Q: What does DFT (r2SCAN) give for LaGeS3 (P21/c)?
A: The Vzz at the La nucleus is -6.80 ×10²¹ V/m², the La-site field-gradient asymmetry parameter is 0.43, the La NQCC (absolute value) is 33.9 MHz, the highest La NQR frequency is 7.12 MHz, the Vzz at the Ge nucleus is -6.09 ×10²¹ V/m² and the Ge-site field-gradient asymmetry parameter is 0.55.